Calculated properties

Task: estimate the PET-OMAD-S (machine-learned potential) result for AgLaSrSe3 in C2/m.
Answer: shear modulus (VRH average) 16.98 GPa, Hill-averaged Young's modulus 44.63 GPa, ν (Hill average) 0.314, longitudinal acoustic velocity (polycrystalline average) 3.285 km/s, polycrystalline shear wave velocity 1.711 km/s and elastic Debye temperature θD 189.4 K

Task: estimate the r²SCAN result for InSr in P6_3/mmc.
Answer: shear modulus (VRH average) 13.31 GPa, Hill-averaged Young's modulus 33.17 GPa, energy difference ΔE with respect to the R-3m phase 47.26 meV per atom, ν (Hill average) 0.246, longitudinal acoustic velocity (polycrystalline average) 3.137 km/s and polycrystalline shear wave velocity 1.820 km/s

Task: estimate the PET-MAD-S 1.6 (machine-learned potential) result for Mg4Pd3Cd in R-3m.
Answer: shear modulus (VRH average) 28.06 GPa, Hill-averaged Young's modulus 75.62 GPa, elastic stiffness coefficient c11 140.4 GPa, elastic stiffness coefficient c12 63.00 GPa, elastic stiffness coefficient c13 45.28 GPa and elastic stiffness coefficient c33 155.5 GPa

Task: estimate the SevenNet-0 (machine-learned potential) result for copper aluminum diselenide in Pmn2_1.
Answer: shear modulus (VRH average) 20.45 GPa, Hill-averaged Young's modulus 54.71 GPa, ν (Hill average) 0.338, longitudinal acoustic velocity (polycrystalline average) 4.255 km/s, polycrystalline shear wave velocity 2.107 km/s and elastic Debye temperature θD 249.8 K

Task: estimate the PBEsol result for PuNaCO5 in P6_3/mmc.
Answer: shear modulus (VRH average) 24.44 GPa, Hill-averaged Young's modulus 61.96 GPa, elastic stiffness coefficient c11 143.3 GPa, elastic stiffness coefficient c12 60.46 GPa, elastic stiffness coefficient c13 8.83 GPa and elastic stiffness coefficient c33 44.74 GPa

Task: estimate the r²SCAN+rVV10 result for CoCuSe2 in P-4m2 (remark: not the ground state; doubtful).
Answer: shear modulus (VRH average) 17.40 GPa, Hill-averaged Young's modulus 43.26 GPa, elastic stiffness coefficient c11 69.71 GPa, elastic stiffness coefficient c12 20.59 GPa, elastic stiffness coefficient c13 14.55 GPa and elastic stiffness coefficient c33 32.80 GPa

Q: What does EAM (force field) give for Pd6CoFe in P4/mmm?
A: The shear modulus (VRH average) is 60.35 GPa, the Hill-averaged Young's modulus is 164.5 GPa, the elastic stiffness coefficient c11 is 247.7 GPa, the elastic stiffness coefficient c12 is 177.0 GPa, the elastic stiffness coefficient c13 is 177.2 GPa and the elastic stiffness coefficient c33 is 245.5 GPa.

Q: What does MACE-MPA-0+D3(BJ) (machine-learned potential) give for NaLi2Rh3O6 in R-3?
A: The shear modulus (VRH average) is 43.56 GPa, the Hill-averaged Young's modulus is 115.1 GPa, the elastic stiffness coefficient c11 is 198.2 GPa, the elastic stiffness coefficient c12 is 84.84 GPa, the elastic stiffness coefficient c13 is 44.32 GPa and the elastic stiffness coefficient c33 is 221.9 GPa.

Task: estimate the EAM (force field) result for Ni5PdPtCo in P4/mmm.
Answer: shear modulus (VRH average) 59.09 GPa, Hill-averaged Young's modulus 159.7 GPa, elastic stiffness coefficient c11 236.9 GPa, elastic stiffness coefficient c12 153.0 GPa, elastic stiffness coefficient c13 159.9 GPa and elastic stiffness coefficient c33 197.9 GPa

Q: What does MACE-MPA-0 (machine-learned potential) give for Ga2Sc6N in Fm-3m?
A: The shear modulus (VRH average) is 53.60 GPa, the Hill-averaged Young's modulus is 130.8 GPa, the elastic stiffness coefficient c11 is 126.8 GPa, the elastic stiffness coefficient c12 is 53.37 GPa, the elastic stiffness coefficient c44 is 69.09 GPa and the ν (Hill average) is 0.220.

Q: What does SevenNet-l3i5 (machine-learned potential) give for Ru5Mo in Cmmm?
A: The shear modulus (VRH average) is 88.51 GPa, the Hill-averaged Young's modulus is 243.0 GPa, the ν (Hill average) is 0.373, the longitudinal acoustic velocity (polycrystalline average) is 6.120 km/s, the polycrystalline shear wave velocity is 2.754 km/s and the elastic Debye temperature θD is 381.4 K.

Task: estimate the PET-OMat-S (machine-learned potential) result for InHf3C in Cmcm.
Answer: shear modulus (VRH average) 65.39 GPa, Hill-averaged Young's modulus 166.4 GPa, ν (Hill average) 0.273, longitudinal acoustic velocity (polycrystalline average) 4.197 km/s, polycrystalline shear wave velocity 2.346 km/s and elastic Debye temperature θD 293.9 K

Task: estimate the PET-MAD-S 1.6 (machine-learned potential) result for Nb2TaSiGe5 in C2.
Answer: shear modulus (VRH average) 121.8 GPa, Hill-averaged Young's modulus 285.4 GPa, ν (Hill average) 0.172, longitudinal acoustic velocity (polycrystalline average) 5.892 km/s, polycrystalline shear wave velocity 3.709 km/s and elastic Debye temperature θD 484.4 K

Q: What does PBEsol give for In2AlN2P in Imm2?
A: The shear modulus (VRH average) is 51.75 GPa, the Hill-averaged Young's modulus is 135.3 GPa, the ν (Hill average) is 0.307, the empirical Vickers hardness estimate is 7.815 GPa, the longitudinal acoustic velocity (polycrystalline average) is 5.933 km/s and the polycrystalline shear wave velocity is 3.130 km/s.

Task: estimate the PET-OMat-S (machine-learned potential) result for Ga2PdAu2La in P-3m1.
Answer: shear modulus (VRH average) 21.24 GPa, Hill-averaged Young's modulus 59.03 GPa, elastic stiffness coefficient c11 137.6 GPa, elastic stiffness coefficient c12 87.15 GPa, elastic stiffness coefficient c13 69.75 GPa and elastic stiffness coefficient c33 96.60 GPa

Q: What does PET-OMat-S (machine-learned potential) give for ZnLi8 in I4/mmm?
A: The shear modulus (VRH average) is 8.59 GPa, the Hill-averaged Young's modulus is 22.02 GPa, the elastic stiffness coefficient c11 is 30.46 GPa, the elastic stiffness coefficient c12 is 6.53 GPa, the elastic stiffness coefficient c13 is 13.46 GPa and the elastic stiffness coefficient c33 is 23.75 GPa.

Q: What does MACE-MPA-0 (machine-learned potential) give for Ga7Sb3As4 in R3m?
A: The shear modulus (VRH average) is 25.83 GPa, the Hill-averaged Young's modulus is 66.39 GPa, the elastic stiffness coefficient c11 is 91.17 GPa, the elastic stiffness coefficient c12 is 32.43 GPa, the elastic stiffness coefficient c13 is 27.38 GPa and the elastic stiffness coefficient c33 is 107.5 GPa.

Task: estimate the PET-MAD-S 1.6 (machine-learned potential) result for Cd2LaRh in Cmcm.
Answer: shear modulus (VRH average) 27.91 GPa, Hill-averaged Young's modulus 73.25 GPa, ν (Hill average) 0.312, longitudinal acoustic velocity (polycrystalline average) 3.449 km/s, polycrystalline shear wave velocity 1.801 km/s and elastic Debye temperature θD 212.4 K

Task: estimate the EAM (force field) result for Ni2AgCu2 in I4mm.
Answer: shear modulus (VRH average) 37.06 GPa, Hill-averaged Young's modulus 100.4 GPa, elastic stiffness coefficient c11 170.1 GPa, elastic stiffness coefficient c12 60.07 GPa, elastic stiffness coefficient c13 106.3 GPa and elastic stiffness coefficient c33 161.1 GPa

Q: What does PET-OMat-S (machine-learned potential) give for Nb2FeLaO7Br in P4/mmm?
A: The shear modulus (VRH average) is 50.11 GPa, the Hill-averaged Young's modulus is 133.2 GPa, the elastic stiffness coefficient c11 is 228.5 GPa, the elastic stiffness coefficient c12 is 39.57 GPa, the elastic stiffness coefficient c13 is 98.36 GPa and the elastic stiffness coefficient c33 is 262.4 GPa.

Task: estimate the PBEsol result for Ge7S5Se2 in C2/m.
Answer: shear modulus (VRH average) 50.91 GPa, Hill-averaged Young's modulus 122.9 GPa, ν (Hill average) 0.207, longitudinal acoustic velocity (polycrystalline average) 5.264 km/s, polycrystalline shear wave velocity 3.200 km/s and elastic Debye temperature θD 389.6 K

Task: estimate the PET-OMat-S+D3(BJ) (machine-learned potential) result for Cd3PbS4 in Pm.
Answer: shear modulus (VRH average) 7.08 GPa, Hill-averaged Young's modulus 19.93 GPa, ν (Hill average) 0.407, longitudinal acoustic velocity (polycrystalline average) 2.946 km/s, polycrystalline shear wave velocity 1.164 km/s and elastic Debye temperature θD 131.4 K

Task: estimate the SevenNet-l3i5 (machine-learned potential) result for In3AlP2Sb2 in Pm.
Answer: shear modulus (VRH average) 19.65 GPa, Hill-averaged Young's modulus 51.76 GPa, ν (Hill average) 0.317, empirical Vickers hardness estimate 2.966 GPa, longitudinal acoustic velocity (polycrystalline average) 3.931 km/s and polycrystalline shear wave velocity 2.033 km/s

Q: What does PET-OMat-S (machine-learned potential) give for Al2W5C3 in R-3m?
A: The shear modulus (VRH average) is 94.23 GPa, the Hill-averaged Young's modulus is 246.8 GPa, the elastic stiffness coefficient c11 is 330.4 GPa, the elastic stiffness coefficient c12 is 118.5 GPa, the elastic stiffness coefficient c13 is 186.6 GPa and the elastic stiffness coefficient c33 is 308.3 GPa.

Q: What does EAM (force field) give for Ag6CuCo5 in Cmmm?
A: The shear modulus (VRH average) is 49.43 GPa, the Hill-averaged Young's modulus is 133.4 GPa, the ν (Hill average) is 0.350, the longitudinal acoustic velocity (polycrystalline average) is 4.701 km/s, the polycrystalline shear wave velocity is 2.261 km/s and the elastic Debye temperature θD is 311.1 K.

Task: estimate the r²SCAN+D3(BJ) result for 1T-TiS2 in P-3m1.
Answer: shear modulus (VRH average) 32.25 GPa, Hill-averaged Young's modulus 77.78 GPa, energy difference ΔE with respect to the C2/m phase -205.2 meV per atom and ν (Hill average) 0.206

Q: What does CHGNet 0.3.0 (machine-learned potential) give for Ti2FeF9 in P-3m1?
A: The shear modulus (VRH average) is 21.84 GPa, the Hill-averaged Young's modulus is 59.99 GPa, the elastic stiffness coefficient c11 is 107.3 GPa, the elastic stiffness coefficient c12 is 56.20 GPa, the elastic stiffness coefficient c13 is 71.71 GPa and the elastic stiffness coefficient c33 is 99.03 GPa.

Q: What does PET-OMat-S (machine-learned potential) give for In2AuNi11Sc2 in I4/mmm?
A: The shear modulus (VRH average) is 60.67 GPa, the Hill-averaged Young's modulus is 160.2 GPa, the elastic stiffness coefficient c11 is 236.4 GPa, the elastic stiffness coefficient c12 is 81.67 GPa, the elastic stiffness coefficient c13 is 128.8 GPa and the elastic stiffness coefficient c33 is 187.7 GPa.

Q: What does PET-MAD-S 1.6 (machine-learned potential) give for AgS in C2/c?
A: The shear modulus (VRH average) is 14.14 GPa, the Hill-averaged Young's modulus is 38.28 GPa, the ν (Hill average) is 0.353, the longitudinal acoustic velocity (polycrystalline average) is 3.319 km/s, the polycrystalline shear wave velocity is 1.581 km/s and the elastic Debye temperature θD is 193.4 K.

Task: estimate the MACE-MPA-0 (machine-learned potential) result for Ag2Ni5Sb in I4/mmm.
Answer: shear modulus (VRH average) 54.12 GPa, Hill-averaged Young's modulus 143.9 GPa, elastic stiffness coefficient c11 187.4 GPa, elastic stiffness coefficient c12 105.8 GPa, elastic stiffness coefficient c13 123.3 GPa and elastic stiffness coefficient c33 183.6 GPa

Task: estimate the PET-MAD-S 1.6 (machine-learned potential) result for InNaAs in C2/m.
Answer: shear modulus (VRH average) 13.54 GPa, Hill-averaged Young's modulus 35.78 GPa, ν (Hill average) 0.321, longitudinal acoustic velocity (polycrystalline average) 3.304 km/s, polycrystalline shear wave velocity 1.695 km/s and elastic Debye temperature θD 193.3 K

Q: What does PET-OMat-S (machine-learned potential) give for Y3ZrAs4 in Cmmm?
A: The shear modulus (VRH average) is 53.27 GPa, the Hill-averaged Young's modulus is 132.0 GPa, the ν (Hill average) is 0.239, the longitudinal acoustic velocity (polycrystalline average) is 5.161 km/s, the polycrystalline shear wave velocity is 3.023 km/s and the elastic Debye temperature θD is 348.8 K.